{"formula": "tetragonal Sr2HfNbO6", "sg": "P4/mmm, #123", "xc": "DFT-LDA", "DOS within ~0.2 eV of EF [states/eV per atom]": 0.214}
{"formula": "trigonal Sn3SiC2", "sg": "P3m1, #156", "case": "at a pressure of 8 GPa", "xc": "rVV10", "DOS within ~0.2 eV of EF [states/eV per atom]": 0.293}